Task: estimate the GGA-PBEsol result for FeSi-type RuSi in P213 (-2.25% biaxial strain in the (001) plane).
Answer: energy relative to the unstrained cell 13.91 meV/atom and mean in-plane stress, positive in tension -7.828 GPa